Calculated properties

The neutral Li interstitial in LaTl5S4 in P-1 (30-atom cell) was studied in DFT-PBEsol, where its computed largest spacing between adjacent energy levels near the Fermi level equals 0.420 eV and its computed HOMO-LUMO energy gap ΔEHL equals 0.000 eV.
Within DFT-PBEsol, Hg6SeTe5 in P2 is found to have a computed largest spacing between adjacent energy levels near the Fermi level of 0.339 eV and a computed HOMO-LUMO energy gap ΔEHL of 0.339 eV.
Within DFT-r2SCAN, Hg replacing Cd (site 2 of 3) in Cd3PI3 in Pm (1 in 12) is found to have a computed largest spacing between adjacent energy levels near the Fermi level of 1.782 eV and a computed HOMO-LUMO energy gap ΔEHL of 1.782 eV.
Within r²SCAN+D3(BJ)-ATM, F replacing O in YOCl (yttrium oxide chloride) in R-3m (1 in 8) is found to have a computed largest spacing between adjacent energy levels near the Fermi level of 3.820 eV and a computed HOMO-LUMO energy gap ΔEHL of 0.942 eV.